Simulation summary

Within rev-vdW-DF2, gaseous Gd(C13H32N3Si2)(hmds)2 (C13H32N3Si2 has SMILES CC(C)N=C([N-]C(C)C)N([Si](C)(C)C)[Si](C)(C)C) (from the crystal, s.g. P21/c, 4 f.u./primitive cell, hypothetical packing copied from the Ce compound) is found to have a dipole moment of 3.77 D and a mean Gd-N bond length of 2.311 Å. Within ωB97X-D3(BJ), gaseous NbH4F is found to have a dipole moment of 0.87 D.